## SnGe in Imm2, ε$_{biax}$ = +2% in the (010) plane
DFT (r2SCAN) results
largest Ge–ligand distance in the first coordination shell: 2.684 angstrom
ε$_⊥$ (normal to the (010) plane): -1.335 %

## SiSn in P6$_3$mc
DFT-PBEsol results
average volume per atom: 26.9 A^3/atom

## Rb$_2$KFe$_2$O$_4$ in Cmcm
PBE+U results
average volume per atom: 19.7 A^3/atom

## Ga$_5$InP$_6$ in P3m1
DFT (r2SCAN) results
hole effective mass m$_h$* harmonically averaged over directions: 0.315 mₑ

## Ba$_2$LaTaO$_6$ in C2/m, ε$_{biax}$ = +1% in the (001) plane
PBEsol0 results
theoretical direct band gap: 5.875 eV

## rutile titanium dioxide in P4$_2$/mnm, sheared by +1.5% between the [100] and [001] axes
GW (G₀W₀@PBE) results
theoretical band gap E$_g$: 3.05 eV
experiment: unstrained TiO2 (rutile, P42/mnm): band gap = 3.0 eV

## SnWO$_5$ in C2
hybrid DFT (HSE06) results
theoretical band gap E$_g$: 3.68 eV

## AlB$_3$N$_3$P in Pmm2
PBE+D3(BJ) results
remark: doubtful
hole effective mass m$_h$* harmonically averaged over directions: 0.454 mₑ